First-principles data

compound, system, functional, remark, "energy of molecular adsorption, with negative values meaning bound [eV]"
"methylated amorphous SiO2 (a model of SiOCH), with 2.8 Si-CH3 and 1.4 OH per nm², carrying the product of O-H* + Ru(C6H6)(chd) → O-Ru(C6H6)(chd·H)*", "H2 adsorbed, A = 1.45 nm² per cell", HSE06-D3(BJ)//r2SCAN+rVV10, not checked against measurements; one patch of a glass that a learned potential made; the slab may have a lower form, -0.08